Simulation summary

In(101)/Ta-terminated TaB₂(0001) (aluminium diboride type) stack by r2SCAN+rVV10 => work of separation 3.21 J/m², work of adhesion (at most twice the metal's surface energy) 1.03 J/m², contact angle 0 degrees, spacing 2.40 Å
β-Ga2O3/β-Ga1.25Al0.75O3 interface, strained to β-Ga1.25Al0.75O3 (2̄01) by a dielectric-dependent hybrid + spin-orbit coupling (remark: this method failed a lab check: barrier for holes) => hole barrier from the first layer into the second 0.139 eV
NaInS₂(101̄4) with a LaCu₂(101̄1) overlayer by r2SCAN+rVV10 (remark: this method failed a lab check: work of separation) => work of separation 1.40 J/m²
CaGeN₂(100)/Bi₄Ge₃O₁₂(110) by r2SCAN+rVV10 with HSE06 band edges => valence offset (film less substrate) 2.49 eV